Computed values

Within r2SCAN, Y3LaS4 (Cmmm) is found to have a mean Bader basin volume V_Bader of La of 21.8 Å3, a mean Bader basin volume V_Bader of Y of 15.6 Å3 and a mean Bader basin volume V_Bader of S of 27.2 Å3.

Within r2SCAN, AlPtNiMn (F-43m) is found to have a Re εr at 633 nm wavelength of -1.3 and an imaginary permittivity ε″ at 633 nm of 10.

C38H30N2O2 (P-1) was studied in r2SCAN+rVV10 shifted to the HSE06 gap, where its direct absorption onset at α = 1 μm⁻¹ equals 2.94 eV, its calculated onset–gap separation (E_onset − E_gap) equals 0.03 eV, its direct absorption onset at α = 10 μm⁻¹ equals 2.98 eV, its 589 nm absorption coefficient due to k-conserving transitions equals 0.00 per μm and its ideal solar conversion efficiency of a 0.5 micron thick PV cell without phonon-assisted absorption equals 5.2 %.

CaIr2ZnSi (P4/nmm) was studied in r2SCAN, where its mean Bader basin volume V_Bader of Ca equals 12.6 Å3, its mean Bader basin volume V_Bader of Ir equals 24.8 Å3, its mean Bader basin volume V_Bader of Zn equals 13.8 Å3 and its mean Bader basin volume V_Bader of Si equals 9.4 Å3.

Within r2SCAN+rVV10, Na2Cd3Br8 (C2/m) is found to have a number of 4d electrons per cadmium atom in filled states of 10, a VBM-referenced center of mass of the occupied Cd 4d partial DOS of -6.96 eV, a number of 4p electrons per bromine atom in filled states of 5.7 and a VBM-referenced center of mass of the occupied Br 4p partial DOS of -1.24 eV.

Rh2MnTeO8 (P2/m) was studied in HSE06, where its largest sphere-integrated Mn moment magnitude equals 3.27 Bohr magnetons, its largest sphere-integrated O moment magnitude equals 0.16 Bohr magnetons and its largest sphere-integrated Rh moment magnitude equals 0.16 Bohr magnetons.

Within r2SCAN, WSnCu6S8 (P-4m2) is found to have an occupied W 5d band center relative to the Fermi level of -3.92 eV, a number of 3p electrons per sulfur atom in filled states of 4.8 and an occupied S 3p band center relative to the Fermi level of -4.26 eV.

Within r2SCAN, MgSc2 (I4/mmm) is found to have a number of 3d electrons per scandium atom in filled states of 2.0 and an occupied Sc 3d band center relative to the Fermi level of -0.87 eV.

AlAuHf (P-6m2) was studied in r2SCAN, where its electronic density of states N(EF) with SO coupling equals 0.43 per eV per atom.

Within r2SCAN+rVV10, CsNa2SbBr6 (R3) is found to have a closest Sb–Br contact distance of 2.77 Å, a closest Na–Br contact distance of 2.87 Å and a closest Cs–Br contact distance of 3.48 Å.

Ti2PdS4 (C2/m) was studied in r2SCAN, where its absorptive part of the interband relative permittivity at 3 eV equals 9.3 and its absorptive part of the interband relative permittivity at 5 eV equals 7.1.

Ga2AuBaGe (I4mm) was studied in r2SCAN, where its number of 5p electrons per barium atom in filled states equals 5.9, its occupied Ba 5p band center relative to the Fermi level equals -13.56 eV, its number of 5d electrons per gold atom in filled states equals 9.6, its occupied Au 5d band center relative to the Fermi level equals -5.09 eV, its number of 4s electrons per gallium atom in filled states equals 1.4 and its occupied Ga 4s band center relative to the Fermi level equals -5.85 eV.